Simulation summary

| Compound | Space group | System | Functional | Result | measured |
|---|---|---|---|---|---|
| Hf4Al3 | P6/mmm | - | r2SCAN, at 300 K with vibrations | V(300 K) from r2SCAN with phonon contributions 19.21 Å3/atom | - |
| ZrGeSb | P4/nmm | - | isotropic Eliashberg theory in PBEsol | superconducting T_c within the isotropic approximation to Eliashberg theory 0.0 K | - |
| Fr2YAcS4 | P-3m1 | - | DFT-r2SCAN | mean atomic volume 33.0 Å3/atom | - |
| germanium disulfide | Pnma | gap: HSE06, wavelength: 589, thickness: 500 | an independent-particle absorption spectrum (r2SCAN, shifted to HSE06's gap) | computed blueshift of the optical absorption onset from the electronic band gap 0.40 eV; n(589 nm) 2.43; birefringence Δn at 589 nm 0.037 | GeS2 (amorphous): refractive index 2.2 (at 589 nm) |